Task: estimate the r2SCAN result for V3ZnCu [I4mm].
Answer: electronic density of states near the Fermi level (within about 0.2 eV) 0.627 states/eV per atom, direction-averaged Drude plasma frequency 3.483 eV, intraband plasma energy for polarisation parallel to the basal plane 3.822 eV, ħω_p,c 2.681 eV, ⟨ρλ⟩ (orientational average) 13.37 10⁻¹⁶ Ω m² and ρ_0λ within the basal plane 11.25 10⁻¹⁶ Ω m²

Task: estimate the PBEsol result for Al₂Ir [P-62m].
Answer: compression modulus 183 GPa